Calculated properties

r2SCAN+rVV10 gives the band of the bend of OH bonded to Si and Zr (mixed with the bend of OH bonded to Si; Si-O stretch of OH bonded to Si; one mode per cell) at the reacting site before the step Zr-O-H* + HfCl4 → Zr-O-HfCl3* + HCl (earlier: ZrCl4 binds at O-H and loses Cl as HCl, then H2O replaces the grafted group's Cl with OH, releasing HCl (three times)) on α-cristobalite SiO2(101) with 4.9 single silanols per nm² (1.6 nm² cell) (remark: such values missed their lab check in r2SCAN+rVV10) a harmonic frequency of 992 cm^-1.

HSE06 hybrid DFT predicts that an O vacancy with added F near the SiO2/4H-SiC(11-20) interface (d_int = 0.6 Å (in a-SiO2, from interface #1)) (remark: one site in one model; this method missed its lab check) has a (+1/-1) charge transition level above the VBM of 4H-SiC of 2.40 eV.

RPBE//r2SCAN+rVV10 gives the ligand transfer F* + AlCl(CH3)2 → CH3* + AlFCl(CH3), which hands CH3 to a top In atom (originally bonded to 6 F; already with 1 CH3 in place of as many F) on InF3(01-12) facet (lateral cell area of 1.17 nm²) (remark: r2SCAN+rVV10 missed its lab check on barriers; a higher saddle may lie on the way; a lower path may exist; the barrier may be largely the molecule's release from another site) an activation barrier relative to the adsorbed state of 3.26 eV and a saddle-point energy relative to the separated reactants of 2.06 eV.

HISS predicts that an iron substitutional on zirconium (Fe_Zr) in monoclinic ZrO2 (total magnetic moment 4 μB for q = 0 and 5 μB for q = -1) (remark: the spin is unsure; this method missed its lab check) has an E(0/−) - E_VBM of 0.93 eV and an E_CBM - E(0/−) of 5.21 eV.

HSE06 hybrid DFT gives a tin substitutional on cadmium (Sn_Cd) in CdTe (lowest-energy configuration for each charge state) (remark: not checked against measurements) an ε(+2/+1) − E_VBM at ΔV/V = -1.5% (hydrostatic) of 0.660 eV, an ε(+2/+1) − E_VBM at ΔV/V = +1.5% (hydrostatic) of 0.668 eV, a defect level E(+2/+1) − Ev, (001) biaxial strain of -2% of 0.603 eV, a defect level E(+2/+1) − Ev, (001) biaxial strain of +2% of 0.575 eV, a Fermi level above EV at which the stable charge state changes between +2 and +1, at -1% strain under uniaxial stress along [110] of 0.622 eV and a Fermi level above EV at which the stable charge state changes between +2 and +1, at +1% strain under uniaxial stress along [110] of 0.640 eV.

rev-vdW-DF2 predicts that the band of the Mo-O stretch of O bonded to Mo and Si (mixed with the Si-O stretch of O bonded to Mo and Si; bend of OH bonded to Si; one mode per cell) at the reacting site after the step O-H* + MoO2Cl2 → O-MoO2Cl* + HCl on Si(111)–OH at 100% coverage of the Si atop sites (lateral cell size 1.2 nm²) (remark: an idealized termination; the product may have lower forms) has a harmonic frequency of 889 cm^-1.

rev-vdW-DF2//r2SCAN+rVV10 gives BCl3 adsorbed on AlN(10-10), with one F on each top Al and one H on each top N (undissociated, 1.08 molecules/nm²) (remark: not checked against measurements; at best metastable, as a reacted form is lower in r2SCAN+rVV10) an adsorption energy (negative if bound) of -0.38 eV.

HISS gives vanadium (V, which isn't a vacancy) on Ga's site in zinc-blende GaP in F-43m (net spin 2 μB at charge 0 and 3 μB at charge -1) (remark: from an extrapolated curve; such barriers missed their lab check, and real ones can be far lower) a classical activation energy for electron capture at charge 0, from the CC diagram of 0.69 eV and a classical h⁺ capture barrier (CCD curve crossing, q_initial = -1) of 2.24 eV.

HSE06 + a hydrogenic model with r2SCAN's band mass predicts that Gd on Cd's site in Mg3CdTe4 in P-43m (an ordered alloy) (remark: spin-orbit coupling matters here, and is left out; the host's gap may be too narrow; this method missed its lab check; 4f levels left out) has an E(+/0) - E_VBM of 2.71 eV and an E_CBM - E(+/0) of 0.04 eV.

rev-vdW-DF2 gives gaseous Mg(C9H15BN)2 (C9H15BN has SMILES CC1=CB(N(C)C)C=C(C)[CH-]1) (from the crystalline phase in P21/c with Z_prim = 2) a magnitude of the molecular dipole of 0.49 D, a lowest harmonic vibrational wavenumber of 9 cm^-1, a mean Mg-B bond length of 2.454 Å and a mean Mg-C bond length of 2.395 Å.

HSE06-D3(BJ)//r2SCAN+rVV10 predicts that the reaction SiH3* → SiH2* + H* (decomposition of an adsorbed fragment; the group's H moves to a surface Al atom that is two bonds from its site, and its Si atom bonds to a surface As atom that is three or more bonds from its site) at two bonded surface atoms (Al-SiH3 and As-H) on (110) surface of AlAs, otherwise clean (periodic cell with a 1.36 nm² cross section) (remark: its k-points omit Γ, so the gap may be too wide) has a calculated HOMO–LUMO gap of the thin slab before reaction (including surface states) of 2.28 eV, a top of the slab's occupied states referenced to vacuum before the step of -6.13 eV, a lowest unoccupied orbital energy of the unreacted slab on the vacuum scale of -3.86 eV, a calculated gap between the highest occupied and lowest unoccupied levels of the thin slab at the transition state (surface states included) of 2.24 eV and a calculated post-reaction bandgap of the thin slab with surface states included and the products still adsorbed of 2.25 eV.

DD-r2SCAN predicts that an arsenic substitutional on silicon paired with a hydrogen interstitial (As_Si–H_i) in 4H-SiC (at the k site of the Si sublattice, magnetization 1 μB (charge state +1) and 0 μB (charge state 0), metastable geometry in charge state 0) (remark: one charge is never the lowest (negative U); such barriers missed their lab check, and real ones can be far lower) has a classical activation energy for electron capture at charge +1, from the CC diagram of 1.10 eV, an electron capture barrier from Marcus theory (initial charge state +1) of 0.74 eV, a classical h⁺ capture barrier (CCD curve crossing, q_initial = 0) of 0.40 eV and a Marcus barrier for valence-band hole capture by the 0 charge state of 0.32 eV.

HSE06 on r2SCAN geometries predicts that a Zn atom (bonded to 4 O; 3.16 Å from the defect) at interstitial H (charge +1; as a hydroxyl; nearest metals Zn at 2.4 Å, Zn at 2.5 Å, Zn at 2.5 Å, In at 2.8 Å and Zn at 2.9 Å) in a-InZnO (In:Zn = 2:1) (remark: such values missed their lab check; a learned potential made the glass) has a ⁶⁷Zn NMR quadrupolar coupling parameter C_Q of 26.0 MHz.

RPBE//r2SCAN+rVV10 gives the reaction O(surface) + Br2(g) → 2 Br(surface) + 1/2 O2(g) on initially bare monoclinic WO3(001), after replacing 1.8 O per nm² by 2 Br each (1.08 nm² cell) (remark: not checked against measurements) a mean differential reaction energy over the range from zero to this coverage of 1.74 eV.

LAK on r2SCAN geometries gives a Ga atom (bonded to 5 O; to 4 O without the defect; 3.88 Å from the defect) at interstitial H (charge -1; as H on metal; nearest metals Ga at 1.5 Å, Zn at 2.1 Å, Ga at 2.7 Å, Zn at 2.9 Å and Ga at 3.1 Å) in a-GaZnO (Ga:Zn = 1:1) (remark: such values missed their lab check; a learned potential made the glass; usually not the lowest form at this charge; includes a lasting rearrangement of the glass) a ⁷¹Ga quadrupole coupling constant (C_Q) of -11.7 MHz.

RPBE gives N diffusion along the (10-13)[1-210] symmetric tilt grain boundary in hcp Ru (remark: the same calculation in r2SCAN missed its lab check) a solute segregation energy from the preferred site in bulk ruthenium (negative for binding) of -1.26 eV.

r2SCAN meta-GGA predicts that ferroelectric orthorhombic Hf0.5Zr0.5O2 (space group Pca21) with 3.12% of the anion sites occupied by N and 3.12% by F (fully relaxed (zero stress), one Hf16Zr16O60N2F2 SQS realization, single ferroelectric domain, Voigt axes 1 ∥ long lattice vector and 3 ∥ P counted from fluorite) (remark: not checked against measurements) has an elastic modulus C44 of 88 GPa, an elastic modulus C55 of 86 GPa and an elastic modulus C66 of 124 GPa.

HSEsol predicts that a magnesium substitutional on gallium paired with a magnesium substitutional on gallium (Mg_Ga–Mg_Ga) in GaN (lowest-energy configuration for each charge state) (remark: the pair may not be bound; not checked against measurements) has an E(−/2−) - E_VBM of 0.87 eV, a pressure coefficient of the (-1/-2) transition level relative to the valence band maximum of 0 meV/GPa and a pressure coefficient of EC − ε(-1/-2) of 37 meV/GPa.

ωB97X-D3(BJ) gives the product complex of the gas-phase abstraction Ir(Me-amd)(CO)2 + NH2 → Ir(CH3NC(CH3)NCH2)(CO)2 + NH3 (doublet; Me-amd: N,N'-dimethylacetamidinate) a molar entropy at 298 K and 1 bar referenced to the isolated reactants of -171.2 J/(mol K), an internuclear distance R(Ir–N) of the additional bond between the two reactant fragments of 2.18 Å, a Mayer bond order of the additional Ir–N bond between the two reactants of 0.48, a total Hirshfeld charge of the reactant 1 fragment of -0.14 e and a net unpaired spin population on the atoms from the first reactant of 0.97.

r2SCAN+rVV10 on rescaled r2SCAN geometries predicts that a boron interstitial (B_i) in cubic V in Im-3m (B at the most stable site, with 6 V neighbors, α-rhombohedral boron reference) (remark: the same calculation in r2SCAN missed its lab check on heats of solution; run without spin, though r2SCAN would give the crystal moments) has an E_sol (no ZPE) of 0.05 eV.

r2SCAN meta-GGA gives H_i in a-In-Sn-O (In:Sn = 1:1) (charge state q = +1, hydroxyl with r(O–In) = 2.12, 2.25 Å and r(H···O) = 2.28 Å to the next O) (remark: a learned potential made the glass; this method's wavenumbers just missed their lab check) an O-H stretching mode frequency (harmonic) of 3646 cm^-1, a length of the O–H bond of 0.971 Å and a Bader atomic charge of H of 0.58 e.

PBEsol on r2SCAN geometries gives a niobium substitutional on silicon (Nb_Si) in orthorhombic RhSi in Pnma (remark: not checked against measurements) a defect formation energy of dissolved Nb, chemical potentials fixed by bulk Nb and bulk Si of 2.67 eV.

ωB97M-V/C-PCM//B3LYP-D4 gives the reaction Si(SiH3)2(OH)-SiH3 + OH⁻ (Si-Si cleavage, aqueous, Si cluster model) (with 4 extra explicit water molecules and 1 M etchant, via an associative route) (remark: this method missed its lab check; the change with temperature is unreliable) a base-10 logarithm of the per-bond Eyring rate in s⁻¹ at 80 °C and an etchant concentration of 1 mol L⁻¹ of 6.2.

HSE06 on r2SCAN geometries predicts that an O atom (neighbours Ga at 1.96 Å (which has 3 O), In at 2.15 Å (4 O), In at 2.23 Å (5 O), In at 2.35 Å (6 O); 2.56 Å from the defect) at an O vacancy with one H 2.4 Å away (charge 0; as H on metal; the missing O was bonded to 3 In and 1 Ga; the metals nearest to the vacant site are Ga at 1.6 Å, In at 2.3 Å, In at 2.5 Å, In at 3.6 Å and Ga at 3.8 Å) in amorphous mixed oxide of indium, gallium and zinc in the atomic proportions 3:1:1 (remark: not checked against measurements; a learned potential made the glass; it may ionize in a larger cell; this form is never the stable one in HSE06) has a ¹⁷O a_iso of -131 MHz, a ¹⁷O hyperfine principal value (smallest in magnitude) of -119 MHz, an intermediate-magnitude principal component of the oxygen-17 hyperfine interaction of -119 MHz and a largest-magnitude principal value of the ¹⁷O hyperfine tensor of -155 MHz.